[HSE] NaScRuH6 (space group F-43m): calculated band gap = 3.9 eV